Computed values

At the PBEsol on HSE06 geometries level, Sc incorporated on the Hf sublattice in hafnon (HfSiO$_{4}$) (charge +1, spin 1, about C1 symmetry, nucleus: O with 1 Si at 1.60 Å, 1 Hf at 2.19 Å and 1 Sc at 2.29 Å, 2.73 Å from the atom with the most spin) (remark: a lower, rearranged state exists; the sign means little, as η is near 1) shows a ¹⁷O NQCC of 2.65 MHz. At the r²SCAN on HSE06 geometries level, Sn incorporated on the Hf sublattice next to an interstitial Cu atom in m-HfO$_{2}$ (charge 0, spin 1/2, about C1 symmetry, nucleus: O with 2 Hf at 2.02 to 2.12 Å and 1 Sn at 2.17 Å, 2.17 Å from the atom with the most spin) (remark: this charge is never the stable one) shows a ¹⁷O NQCC of -1.82 MHz and a spin-up minus spin-down electron count in the atom's Voronoi cell of 0.082 electrons. According to PBEsol on HSE06 geometries, Os incorporated on the Al sublattice in corundum (Al$_{2}$O$_{3}$) (charge +1, spin 1, about C1 symmetry, nucleus: O with 3 Al at 1.85 to 2.00 Å and 1 Os at 1.99 Å, 1.99 Å from the atom with the most spin) (remark: not fully relaxed; the sign means little, as η is near 1) has a ¹⁷O NQCC of 3.70 MHz. According to r²SCAN on HSE06 geometries, Cd incorporated on the Zr sublattice in monoclinic ZrO$_{2}$ (charge -1, spin 1/2, about C1 symmetry, nucleus: O with 3 Zr at 2.08 to 2.17 Å and 1 O at 2.39 Å, 2.39 Å from the atom with the most spin) (remark: this charge is never the stable one) has a ¹⁷O NQCC of -2.97 MHz and a spin-up minus spin-down electron count in the atom's Voronoi cell of 0.205 electrons. At the r²SCAN on HSE06 geometries level, Ga on Mg's site next to a vacancy of Mg in MgO (Fm-3m) (charge +1, spin 1, about C2v symmetry, nucleus: O with 5 Mg at 2.14 to 2.23 Å, with the most spin, mean of 2 alike) shows a ¹⁷O NQCC of -11.5 MHz and a spin-up minus spin-down electron count in the atom's Voronoi cell of 0.632 electrons.